| crystal | case | theory | remark | Si 2p core-level binding-energy shift ΔE_B from the average peak position inside the pristine silicon [eV] | initial-state part of ΔE_B(Si 2p) w.r.t. the mean E_B of interior sites in the Si with the defect absent [eV] | contribution of final-state effects to ΔE_B(Si 2p), measured from the mean E_B inside the Si without the defect [eV] |
|---|---|---|---|---|---|---|
| SiO2/Si(110) interface | Si atom (bonded to 1 H at 1.70 Å and 4 Si at 2.33 to 2.54 Å; bonded to the added H; 6.8 Å into the Si from the interface) at interstitial H (charge -1; 8.2 Å into the Si from the interface) in a stack | PBEsol ΔSCF on HSE06 geometries | atoms' shifts narrowly missed their lab check; one small model of the interface; the frozen core made Si's shifts 12% too large in test molecules | -0.41 | -0.44 | 0.03 |